Relaxed structures from a DFT study of WC (P-6m2); WC-type structure, in compression along [10-10]

They can include metastable forms, forms that only their symmetry keeps from distorting, and reference structures, such as a clean host or a free molecule. Many lattices were held, and may come from another functional.

The crystal (WC), relaxed in r2SCAN with its compressive strain held at 0.8% and its other strains free:
{"group": "Amm2", "cell": {"a": 2.838, "b": 2.919, "c": 5.003}, "sites": [["C", "2b", 0.5, 0, 0.6663], ["W", "2a", 0, 0, 0.0003]]}

The crystal (WC), relaxed in r2SCAN with its compressive strain held at 2% and its other strains free:
{"group": "Amm2", "cell": {"a": 2.842, "b": 2.93, "c": 4.943}, "sites": [["C", "2b", 0.5, 0, 0.6658], ["W", "2a", 0, 0, 0.0008]]}

The crystal (WC), relaxed in r2SCAN with its compressive strain held at 4% and its other strains free:
{"group": "Amm2", "cell": {"a": 2.849, "b": 2.952, "c": 4.842}, "sites": [["C", "2b", 0.5, 0, 0.6648], ["W", "2a", 0, 0, 0.0019]]}

The crystal (WC), relaxed in r2SCAN with its compressive strain held at 6% and its other strains free:
{"group": "Amm2", "cell": {"a": 2.854, "b": 2.975, "c": 4.741}, "sites": [["C", "2b", 0.5, 0, 0.6637], ["W", "2a", 0, 0, 0.0029]]}

The crystal (WC), relaxed in r2SCAN with its compressive strain held at 8% and its other strains free:
{"group": "Amm2", "cell": {"a": 2.858, "b": 3.005, "c": 4.64}, "sites": [["C", "2b", 0.5, 0, 0.6626], ["W", "2a", 0, 0, 0.004]]}

The crystal (WC), relaxed in r2SCAN with its compressive strain held at 10% and its other strains free:
{"group": "Amm2", "cell": {"a": 2.861, "b": 3.037, "c": 4.539}, "sites": [["C", "2b", 0.5, 0, 0.661], ["W", "2a", 0, 0, 0.0057]]}

The crystal (WC), relaxed in r2SCAN with its compressive strain held at 12% and its other strains free:
{"group": "Amm2", "cell": {"a": 2.86, "b": 3.08, "c": 4.438}, "sites": [["C", "2b", 0.5, 0, 0.6589], ["W", "2a", 0, 0, 0.0078]]}

The crystal (WC), relaxed in r2SCAN with its compressive strain held at 14% and its other strains free:
{"group": "Amm2", "cell": {"a": 2.859, "b": 3.131, "c": 4.337}, "sites": [["C", "2b", 0.5, 0, 0.6567], ["W", "2a", 0, 0, 0.0099]]}

The crystal (WC), relaxed in r2SCAN with its compressive strain held at 18% and its other strains free:
{"group": "Amm2", "cell": {"a": 2.818, "b": 3.341, "c": 4.136}, "sites": [["C", "2b", 0.5, 0, 0.6467], ["W", "2a", 0, 0, 0.0199]]}

The crystal (WC), relaxed in r2SCAN with its compressive strain held at 17% and its other strains free:
{"group": "Amm2", "cell": {"a": 2.837, "b": 3.265, "c": 4.186}, "sites": [["C", "2b", 0.5, 0, 0.3495], ["W", "2a", 0, 0, 0.9839]]}

The crystal (WC), relaxed in r2SCAN with its compressive strain held at 16% and its other strains free:
{"group": "Amm2", "cell": {"a": 2.847, "b": 3.215, "c": 4.236}, "sites": [["C", "2b", 0.5, 0, 0.653], ["W", "2a", 0, 0, 0.0137]]}

The crystal (WC), relaxed in PBEsol with its compressive strain held at 0.8% and its other strains free:
{"group": "Amm2", "cell": {"a": 2.831, "b": 2.907, "c": 4.982}, "sites": [["C", "2b", 0.5, 0, 0.6663], ["W", "2a", 0, 0, 0.0004]]}

The crystal (WC), relaxed in PBEsol with its compressive strain held at 2% and its other strains free:
{"group": "Amm2", "cell": {"a": 2.835, "b": 2.918, "c": 4.922}, "sites": [["C", "2b", 0.5, 0, 0.6657], ["W", "2a", 0, 0, 0.001]]}

The crystal (WC), relaxed in PBEsol with its compressive strain held at 4% and its other strains free:
{"group": "Amm2", "cell": {"a": 2.842, "b": 2.939, "c": 4.821}, "sites": [["C", "2b", 0.5, 0, 0.3355], ["W", "2a", 0, 0, 0.9978]]}

The crystal (WC), relaxed in PBEsol with its compressive strain held at 6% and its other strains free:
{"group": "Amm2", "cell": {"a": 2.848, "b": 2.964, "c": 4.721}, "sites": [["C", "2b", 0.5, 0, 0.3367], ["W", "2a", 0, 0, 0.9966]]}

The crystal (WC), relaxed in PBEsol with its compressive strain held at 8% and its other strains free:
{"group": "Amm2", "cell": {"a": 2.852, "b": 2.993, "c": 4.62}, "sites": [["C", "2b", 0.5, 0, 0.6621], ["W", "2a", 0, 0, 0.0046]]}

The crystal (WC), relaxed in PBEsol with its compressive strain held at 10% and its other strains free:
{"group": "Amm2", "cell": {"a": 2.856, "b": 3.023, "c": 4.52}, "sites": [["C", "2b", 0.5, 0, 0.6605], ["W", "2a", 0, 0, 0.0062]]}

The crystal (WC), relaxed in PBEsol with its compressive strain held at 12% and its other strains free:
{"group": "Amm2", "cell": {"a": 2.856, "b": 3.068, "c": 4.419}, "sites": [["C", "2b", 0.5, 0, 0.6582], ["W", "2a", 0, 0, 0.0085]]}

The crystal (WC), relaxed in PBEsol with its compressive strain held at 14% and its other strains free:
{"group": "Amm2", "cell": {"a": 2.851, "b": 3.122, "c": 4.319}, "sites": [["C", "2b", 0.5, 0, 0.6557], ["W", "2a", 0, 0, 0.0109]]}

The crystal (WC), relaxed in PBEsol with its compressive strain held at 18% and its other strains free:
{"group": "Amm2", "cell": {"a": 2.797, "b": 3.366, "c": 4.118}, "sites": [["C", "2b", 0.5, 0, 0.6433], ["W", "2a", 0, 0, 0.0233]]}

The crystal (WC), relaxed in PBEsol with its compressive strain held at 17% and its other strains free:
{"group": "Amm2", "cell": {"a": 2.822, "b": 3.272, "c": 4.168}, "sites": [["C", "2b", 0.5, 0, 0.6485], ["W", "2a", 0, 0, 0.0182]]}

The crystal (WC), relaxed in PBEsol with its compressive strain held at 16.5% and its other strains free:
{"group": "Amm2", "cell": {"a": 2.829, "b": 3.243, "c": 4.193}, "sites": [["C", "2b", 0.5, 0, 0.6499], ["W", "2a", 0, 0, 0.0168]]}

The crystal (WC), relaxed in PBEsol with its compressive strain held at 15.76% and its other strains free:
{"group": "Amm2", "cell": {"a": 2.838, "b": 3.202, "c": 4.231}, "sites": [["C", "2b", 0.5, 0, 0.6519], ["W", "2a", 0, 0, 0.0148]]}

The crystal (WC), relaxed in PBEsol with its compressive strain held at 16% and its other strains free:
{"group": "Amm2", "cell": {"a": 2.835, "b": 3.216, "c": 4.219}, "sites": [["C", "2b", 0.5, 0, 0.3487], ["W", "2a", 0, 0, 0.9846]]}

The crystal (WC), relaxed in PBEsol with its compressive strain held at 15.27% and its other strains free:
{"group": "Amm2", "cell": {"a": 2.843, "b": 3.178, "c": 4.255}, "sites": [["C", "2b", 0.5, 0, 0.3469], ["W", "2a", 0, 0, 0.9864]]}

The crystal (WC), relaxed in RPBE with its compressive strain held at 0.8% and its other strains free:
{"group": "Amm2", "cell": {"a": 2.86, "b": 2.941, "c": 5.04}, "sites": [["C", "2b", 0.5, 0, 0.6663], ["W", "2a", 0, 0, 0.0003]]}

The crystal (WC), relaxed in RPBE with its compressive strain held at 2% and its other strains free:
{"group": "Amm2", "cell": {"a": 2.864, "b": 2.952, "c": 4.979}, "sites": [["C", "2b", 0.5, 0, 0.3342], ["W", "2a", 0, 0, 0.9991]]}

The crystal (WC), relaxed in RPBE with its compressive strain held at 4% and its other strains free:
{"group": "Amm2", "cell": {"a": 2.871, "b": 2.974, "c": 4.878}, "sites": [["C", "2b", 0.5, 0, 0.6647], ["W", "2a", 0, 0, 0.002]]}

The crystal (WC), relaxed in RPBE with its compressive strain held at 6% and its other strains free:
{"group": "Amm2", "cell": {"a": 2.876, "b": 2.997, "c": 4.776}, "sites": [["C", "2b", 0.5, 0, 0.6636], ["W", "2a", 0, 0, 0.0031]]}

The crystal (WC), relaxed in RPBE with its compressive strain held at 8% and its other strains free:
{"group": "Amm2", "cell": {"a": 2.88, "b": 3.027, "c": 4.674}, "sites": [["C", "2b", 0.5, 0, 0.3375], ["W", "2a", 0, 0, 0.9958]]}

The crystal (WC), relaxed in RPBE with its compressive strain held at 10% and its other strains free:
{"group": "Amm2", "cell": {"a": 2.885, "b": 3.055, "c": 4.573}, "sites": [["C", "2b", 0.5, 0, 0.3389], ["W", "2a", 0, 0, 0.9945]]}

The crystal (WC), relaxed in RPBE with its compressive strain held at 12% and its other strains free:
{"group": "Amm2", "cell": {"a": 2.886, "b": 3.102, "c": 4.471}, "sites": [["C", "2b", 0.5, 0, 0.6588], ["W", "2a", 0, 0, 0.0079]]}

The crystal (WC), relaxed in RPBE with its compressive strain held at 14% and its other strains free:
{"group": "Amm2", "cell": {"a": 2.881, "b": 3.16, "c": 4.37}, "sites": [["C", "2b", 0.5, 0, 0.6563], ["W", "2a", 0, 0, 0.0104]]}

The crystal (WC), relaxed in RPBE with its compressive strain held at 18% and its other strains free:
{"group": "Amm2", "cell": {"a": 2.834, "b": 3.39, "c": 4.166}, "sites": [["C", "2b", 0.5, 0, 0.6454], ["W", "2a", 0, 0, 0.0213]]}

The crystal (WC), relaxed in RPBE with its compressive strain held at 17% and its other strains free:
{"group": "Amm2", "cell": {"a": 2.859, "b": 3.3, "c": 4.217}, "sites": [["C", "2b", 0.5, 0, 0.65], ["W", "2a", 0, 0, 0.0167]]}

The crystal (WC), relaxed in RPBE with its compressive strain held at 14.8% and its other strains free:
{"group": "Amm2", "cell": {"a": 2.875, "b": 3.193, "c": 4.329}, "sites": [["C", "2b", 0.5, 0, 0.6548], ["W", "2a", 0, 0, 0.0119]]}

The crystal (WC), relaxed in RPBE with its compressive strain held at 16% and its other strains free:
{"group": "Amm2", "cell": {"a": 2.867, "b": 3.246, "c": 4.268}, "sites": [["C", "2b", 0.5, 0, 0.6523], ["W", "2a", 0, 0, 0.0143]]}

The crystal (WC), relaxed in RPBE with its compressive strain held at 16.5% and its other strains free:
{"group": "Amm2", "cell": {"a": 2.861, "b": 3.276, "c": 4.243}, "sites": [["C", "2b", 0.5, 0, 0.651], ["W", "2a", 0, 0, 0.0157]]}

The crystal (WC), relaxed in RPBE with its compressive strain held at 15.6% and its other strains free:
{"group": "Amm2", "cell": {"a": 2.871, "b": 3.225, "c": 4.288}, "sites": [["C", "2b", 0.5, 0, 0.6534], ["W", "2a", 0, 0, 0.0133]]}
